Calculations on Al4ZrTi2O12 (R-3) with DFT (PBEsol) yield a computed E_gap of 3.1 eV. With M06-HF, we obtain for triclinic C₁₈H₁₂Br₄ (P1̄, no. 2) ((001)-plane biaxial strain: +2.4%, cell clamped out of plane) a computed E_gap of 6.8 eV. Calculations on ZnAl2SnN4 (P1) with GW (G0W0@HSE06) yield a computed E_gap of 2.4 eV. Calculations on monoclinic Ni₃S (C2/m, no. 12) (+1.8% shear, axes [010] and [100]) with DFT (PBEsol) yield a computed E_gap of 0.0 eV. With PBEsol+SOC, we obtain for orthorhombic Ti₂NbZr₃Ge₄ (Amm2, no. 38) (+1.6% (100) biaxial strain) a computed E_gap of 0.0 eV. Calculations on Ba2RuCdO6 (Fm-3m) (on the lattice of Ba2RuZnO6) with DFT (PBEsol) yield a computed E_gap of 0.0 eV. Calculations on rhombohedral Ga₆InAs₇ (R3m, no. 160) with r2SCAN meta-GGA yield a computed E_gap of 0.5 eV. Calculations on GeAsS3 (C2/m) with evGW0@r2SCAN yield a computed E_gap of 2.5 eV.